DFT results

r²SCAN with HSE06 band edges gives a substitutional Zr impurity at the C site in β-SiC (using elemental reference phases for the atomic chemical potentials) (remark: not converged with the cell's size; not checked against measurements) a formation energy with the Fermi level at midgap of 8.29 eV and a most stable charge state with the Fermi level at midgap of 2 e.
r²SCAN+rVV10 with HSE06 band edges predicts that a substitutional Ta impurity at the Ge site in α-GeSe (Pnma, orthorhombic) (using elemental reference phases for the atomic chemical potentials) (remark: not checked against measurements) has a formation energy with the Fermi level at midgap of 1.10 eV and a most stable charge state with the Fermi level at midgap of 0.00 e.
r²SCAN with HSE06 band edges gives Zn on Ga's site in wurtzite GaN (P63mc) (with the pure elements as reservoirs) (remark: not checked against measurements) a formation energy with the Fermi level at midgap of 1.80 eV and a most stable charge state with the Fermi level at midgap of -1 e.
r²SCAN with HSE06 band edges gives an interstitial N atom in cubic GaP (using elemental reference phases for the atomic chemical potentials) (remark: a lower state may be missing; not checked against measurements) a formation energy with the Fermi level at midgap of 2.49 eV and a most stable charge state with the Fermi level at midgap of 0.00 e.